First-principles data

| Compound | Symmetry | Case | Functional | Remark | Result |
|---|---|---|---|---|---|
| cristobalite-type BPO4 | I-4 | - | PW91 | - | calculated largest energy gap near the Fermi level 7.955 eV; calculated energy gap between occupied and unoccupied states 7.955 eV |
| AgMg₂GaS₄ | Pmn2₁ | - | PET-MAD-S 1.6 (machine-learned potential) | - | atomic volume 22.2 Å^3/atom |
| lithium chloride (LiCl) | Immm | neutral interstitial chlorine (Clᵢ), biaxially strained by +1.6% in the (110) plane, cell of 32 atoms | PBEsol | - | greatest distance moved by any host atom 1.166 Å |
| NaPb | P4/mmm | (110) surface, 7.1 Å film | PBEsol | - | near-Fermi-level density of states (DOS, window half-width ≈ 0.2 eV) 0.679 states/eV per atom |
| LuAu₂In | Fm-3m | magnesium-on-indium substitution (MgIn), 1 in every 8 substituted | PBE | - | near-Fermi-level density of states (DOS, window half-width ≈ 0.4 eV) 0.392 states/eV per atom |
| MoCr₂Ge₆ | C222 | (0 0 1) surface plane, 13.4 Å slab | r2SCAN | doubtful | work function Φ 4.52 eV |
| LaY₃Al₄O₁₂ | Im-3m | - | LDA | doubtful: it includes the strain energy of another functional's geometry | alloy formation enthalpy from the Pm-3m parent compounds LaAlO₃ and YAlO₃ 4.685 meV atom⁻¹ |
| Mg2Cd2Se3S | Cm | - | PBEsol | - | formation energy -0.92 eV per atom |
| boron nitride (BN) | Fmm2 | isolated sheet, 3-layer-thick film | r2SCAN | - | ionization potential (IP) 5.93 eV |
| Hf₅CN₄ | I4/m | - | PBEsol | doubtful: it includes the strain energy of another functional's geometry | formation energy -1.75 eV per atom |
| Ga₂AlP₃ | P3m1 | (11-20) surface plane, 3.9 Å slab | HSE06@PBE | - | calculated Eg^dir 2.893 eV |
| VSiC₂ | P3m1 | (11-20) surface plane, 4.7 Å slab | PBE | - | work function Φ 4.39 eV |